Simulation summary

CaLaO2 in R-3m, #166 was studied in r2SCAN, where its total magnetic moment per atom equals 0.00 μB per atom. NbFe2 in P6222 was studied in r2SCAN+rVV10, where its total magnetic moment per atom equals 1.43 μB per atom. Within r2SCAN, Cu6In in Fm-3m, #225 is found to have a total magnetic moment per atom of 0.00 μB per atom. Lu2Cr7N9 in P-3m1, #164 was studied in HSE06, where its total magnetic moment per atom equals 0.00 μB per atom. Within r2SCAN, Mg2IrO4 in Cmmm, #65 is found to have a total magnetic moment per atom of 0.00 μB per atom. Within r2SCAN, Pd8Si in Pbcm, #57 is found to have a total magnetic moment per atom of 0.00 μB per atom. Ti3Mn2H2 in I4/mmm, #139 was studied in r2SCAN, where its total magnetic moment per atom equals 0.27 μB per atom. Within r2SCAN+U+rVV10, Cu2GaO4 in Imma is found to have a total magnetic moment per atom of 0.00 μB per atom. PdOsS3 in Pna2_1, #33 was studied in r2SCAN+rVV10, where its total magnetic moment per atom equals 0.00 μB per atom. Ti2MoGa in Fm-3m, #225 was studied in r2SCAN, where its total magnetic moment per atom equals 0.00 μB per atom. Cr2ZnGe in P2_13, #198 was studied in r2SCAN, where its total magnetic moment per atom equals 0.00 μB per atom. NiAl3SiN5 in P2_1, #4 was studied in r2SCAN, where its total magnetic moment per atom equals 0.00 μB per atom.